Simulation summary

Formula, Space group, Case, Functional, Remark, Result
"AlMe2(OiPr) adsorbed on a free monolayer of MoS2, with one top S in 16 missing", -, "coverage 0.72 per nm², intact", r2SCAN+rVV10, "not checked against measurements; counts from the monomer, though the vapour can be largely dimers", E_ads (negative for stable adsorption) -0.77 eV
reaction RhCp(CO)2* + H* → Rh(CO)2* + CpH* on Rh(111) precovered with 12.7 H per nm², -, 1.57 nm² cell, RPBE//rev-vdW-DF2, "the barrier may be too high, as the path starts above the reactants' lowest state; no saddle was found on the path", energy of the highest point on the proposed path relative to the reactants adsorbed separately 1.91 eV
am-Ga₂O₃, -, "O atom (neighbours Ga at 1.86 Å (which has 4 O), Ga at 1.88 Å (5 O), Ga at 2.00 Å (6 O); H at 2.19 Å; 2.19 Å from the defect) at an O vacancy holding two H (charge 0; as two H on metals; the missing O was bonded to 4 Ga; nearest metals Ga at 1.8 Å, Ga at 2.1 Å, Ga at 2.2 Å, Ga at 2.3 Å and Ga at 3.2 Å)", r2SCAN ΔSCF, not checked against measurements; a learned potential made the glass, ΔBE(O 1s) relative to the O mean in the defect-free film -0.09 eV
am-InGaZnO₄, -, "O atom (bonded to 2 In, 1 Ga and 1 Zn; 2.61 Å from the defect) at an O vacancy holding two H (charge 0; as two H on metals; the missing O was bonded to 2 Ga and 1 Zn; nearest metals Ga at 1.9 Å, Zn at 2.1 Å, Ga at 2.5 Å, Ga at 3.1 Å and Zn at 3.4 Å)", LAK on r2SCAN geometries, such values missed their lab check; a learned potential made the glass, ¹⁷O quadrupolar coupling constant C_Q 2.03 MHz
β-Ga₂O₃:Br (C2/m) with [Br] = 3.2×10²¹ cm⁻³ (5.56% of the O sites), -, "periodic array of neutral dopants, site beside 3 Ga (1 of them tetrahedral), at the undoped r2SCAN lattice, no spin-orbit coupling", LAK on r2SCAN geometries, the same calculation in HSE06 missed its lab check; forms that distort the whole host were lower, "optical (conductivity) effective mass of electrons in the a direction (undoped host, RBA, same carrier density) 0.614 m0; b-axis optical effective mass of the pure host with the Fermi level rigidly shifted to give the same electron density 0.578 m0; optical mass m*_opt normal to the ab plane (undoped host, rigid bands, same electron concentration) 0.570 m0"
"Si(100)-(2×1), with one Cl on each dimer atom", -, "surface Cl atom (bonded to Si of the adsorbate; 2.8 Å above the adsorbate-free surface's top heavy atom) beside reacted SiH2I2 (split into ClH2ISi (with Cl from the slab, with no bond to the surface) and I (on Si)), coverage 0.85 per nm²", HSE06 ΔSCF on r2SCAN+rVV10 geometries, "its lab check passed, but had no case like this; other products may be lower", Cl 2p3/2 XPS binding energy referred to the vacuum level of the surface before adsorption and calibrated to a single measured peak 205.33 eV
Mo (molybdenum), Im3̄m, As_Mo, r2SCAN + defect scattering theory, -, "residual resistivity increase per at.% of defects, dilute limit 6.97 μΩ cm per at.%"
interstitial H in amorphous In-Zn-O with an In/Zn atomic ratio of 5/1, -, 174-atom sample no. 5, DD-PBE0 + transition-state theory with r2SCAN prefactors, "a learned potential made the glass; the activation energy is too high, to judge by measurements", "defect diffusivity at 100 °C in charge state +1, as log10(D in cm²/s) -18.7; defect diffusivity at 200 °C in charge state +1, as log10(D in cm²/s) -14.8; defect diffusivity at 300 °C in charge state +1, as log10(D in cm²/s) -12.3; defect diffusivity at 400 °C in charge state +1, as log10(D in cm²/s) -10.5"
"lone H₂ molecule on a substrate-free, pristine SiO₂ sheet with the hexagonal bilayer structure", -, -, rev-vdW-DF2 on r2SCAN+rVV10 geometries, "r2SCAN+rVV10 missed its lab check on the few such cases measured; partly strain, at r2SCAN+rVV10's lattice constant", ΔETS for permeation (vs. free gas) 0.206 eV; permeation barrier from the physisorbed state 0.266 eV; ΔE‡ (in-pore well → highest point of the path through) 0.292 eV
OH on the bare Ta-terminated θ-TaN(0001) surface, -, "coverage 1.12 per nm², reacted: split into O (on Ta) and H (on Ta), 1 O-H bond opened", r2SCAN+rVV10, "this method missed its lab check; the surface is metastable, as it has a lower form; other products may be lower", "reactive chemisorption energy, gas-phase reference (negative = exothermic) -7.56 eV"
hydroxylated m-ZrO₂(1̄11) with 4.5 bridging OH/nm², -, "reaction C4H9O2* + H2 → C4H10O2 + H* at a full inhibitor layer of butanal (bound by butanal + H* → C4H9O*; 3.0 per nm²), 1.33 nm² cell, gas at 10 Pa", transition-state theory on rev-vdW-DF2//r2SCAN+rVV10, r2SCAN+rVV10 missed its lab check on layers' densities and losses; the reference surface relaxed to a lower form, Arrhenius parameter Ea for the rate constant from the adsorbed state at 250 °C 1.28 eV; log10[k(250 °C)/s⁻¹] for the adsorbed precursor state reacting -1.5; log10(k_rev/s⁻¹) at 250 °C 11.8; EA (Arrhenius) for volatile product desorption at 250 °C 1.36 eV; log10 of the rate coefficient for desorption of the gaseous product in s⁻¹ at 250 °C 5.2; log10 of the reactive sticking probability at 250 °C -21.5
gas-phase reaction [Sr(Me-amd)2]2 → 2 Sr(Me-amd)2, -, "Me-amd: N,N'-dimethylacetamidinato", a collision-limit estimate on ωB97M-V//PBE0-D3(BJ), not checked against measurements, common logarithm of an upper bound on the high-pressure-limit rate constant in s⁻¹ at 200 °C -2.0; common logarithm of an upper bound on the high-pressure-limit rate constant in s⁻¹ at 300 °C 1.7; common logarithm of an upper bound on the high-pressure-limit rate constant in s⁻¹ at 400 °C 4.4